{"compound": "dehydrated amorphous SiO₂ with 1.4 free OH groups per nm² and strained, exposed Si atoms", "system": "reaction RuO4 → RuO3* + O* (opening one of the surface's Si-O bonds), 1.45 nm² cell, gas at 10 Pa", "method": "transition-state theory on optB88-vdW//r2SCAN+rVV10", "remark": "r2SCAN+rVV10 missed its lab check on sticking probabilities; a higher saddle may lie on the way; an unconfirmed saddle; one patch of a glass that a learned potential made; the slab has a lower form; with estimated vibrations", "log10 of the rate constant from the adsorbed state in s⁻¹ at 250 °C": 6.1}
{"compound": "amorphous Al₂O₃ with 7.2 OH/nm²", "system": "reaction OH* + tBuCOOH → O2CtBu* + H2O (tBuCOOH = pivalic acid), 1.11 nm² cell, gas at 10 Pa", "method": "transition-state theory on HSE06-D3(BJ)//r2SCAN+rVV10", "remark": "r2SCAN+rVV10 missed its lab check on sticking probabilities; includes a surface proton's move; one patch of a glass that a learned potential made; the slab has a lower form; with estimated vibrations", "log10 of the rate constant from the adsorbed state in s⁻¹ at 250 °C": 8.8}
{"compound": "amorphous HfO₂ with 6.7 OH/nm²", "system": "reaction [C6H5N]H* + Ru(EtCp)2 → [C6H5N]Ru(EtCp)* + EtCpH (Ru(EtCp)2 = bis(ethylcyclopentadienyl)ruthenium) at a full inhibitor layer of aniline (bound by aniline + OH* → C6H6N* + H2O; 4.2 per nm²), less one molecule per cell,, 1.19 nm² cell, gas at 10 Pa", "method": "transition-state theory on HSE06-D3(BJ)//r2SCAN+rVV10", "remark": "not checked against measurements; one patch of a glass that a learned potential made; with estimated vibrations", "log10 of the rate constant from the adsorbed state in s⁻¹ at 250 °C": -16.6}
{"compound": "bare W(110)", "system": "reaction HfCp(NMe2)3 → Hf(C5H5)(NMe2)2* + NMe2* (HfCp(NMe2)3 = (cyclopentadienyl)tris(dimethylamido)hafnium) at a full inhibitor layer of HCOOH (bound by HCOOH → CHO2* + ½ H2; 7.4 per nm²), 1.48 nm² cell, gas at 10 Pa", "method": "transition-state theory on optB88-vdW//r2SCAN+rVV10", "remark": "not checked against measurements; from a constrained structure, not a true saddle; the inhibitors move aside, over an unknown barrier; with estimated vibrations", "log10 of the rate constant from the adsorbed state in s⁻¹ at 250 °C": -34.2}
{"compound": "amorphous Si3N4 with 4.3 NH2 and 4.3 NH per nm²", "system": "reaction N-H* + HfCp2Cl2 → N-Hf(C5H5)Cl2* + CpH (HfCp2Cl2 = dichlorobis(cyclopentadienyl)hafnium), 1.16 nm² cell, gas at 10 Pa", "method": "transition-state theory on HSE06-D3(BJ)//r2SCAN+rVV10", "remark": "r2SCAN+rVV10 missed its lab check on sticking probabilities; a higher saddle may lie on the way; its edge-sharing tetrahedra may be unusually reactive; one patch of a glass that a learned potential made; the adsorbed and transition states count from slightly different forms of the surface; the slab has a lower form; with estimated vibrations", "log10 of the rate constant from the adsorbed state in s⁻¹ at 250 °C": -4.5}
{"compound": "bare TiN(100)", "system": "reaction [C5H9O2]* + MoCl5 → Cl* + [C5H9O2]MoCl4* at a full inhibitor layer of pivalic acid (bound by tBuCOOH → C5H9O2* + ½ H2; 3.9 per nm²), 1.78 nm² cell, gas at 10 Pa", "method": "transition-state theory on optB88-vdW//r2SCAN+rVV10", "remark": "not checked against measurements; each molecule is taken to wait as the bound ion; from a constrained structure, not a true saddle; the adsorbed precursor is ionized, so this holds only at about one per cell; the reference layer relaxed to a lower form; with estimated vibrations", "log10 of the rate constant from the adsorbed state in s⁻¹ at 400 °C": -18.3}
{"compound": "bare Ru(0001)", "system": "reaction [C4H9S]* + Ti(NMe2)4 → NMe2* + [C4H9S]Ti(NMe2)3 (Ti(NMe2)4 = tetrakis(dimethylamido)titanium) at a full inhibitor layer of butanethiol (bound by BuSH → C4H9S* + ½ H2; 5.7 per nm²), 1.57 nm² cell, gas at 10 Pa", "method": "transition-state theory on optB88-vdW//r2SCAN+rVV10", "remark": "not checked against measurements; a structure isn't fully relaxed; a surface atom is drawn up, over an unknown barrier; an inhibitor lifts off the surface, over an unknown barrier; from a constrained structure, not a true saddle; its electronic state is in doubt; with estimated vibrations", "log10 of the rate constant from the adsorbed state in s⁻¹ at 250 °C": -54.7}
{"compound": "bare molybdenum(110)", "system": "reaction Mo(NMe2)4 → Mo(NMe2)3* + NMe2* (Mo(NMe2)4 = tetrakis(dimethylamido)molybdenum) at a full inhibitor layer of acetylacetone (enol) (bound by Hacac → C5H7O2* + ½ H2; 3.3 per nm²), 1.54 nm² cell, gas at 10 Pa", "method": "transition-state theory on rev-vdW-DF2//r2SCAN+rVV10", "remark": "not checked against measurements; from a constrained structure, not a true saddle; the inhibitors move aside, over an unknown barrier; with estimated vibrations", "log10 of the rate constant from the adsorbed state in s⁻¹ at 250 °C": -39.5}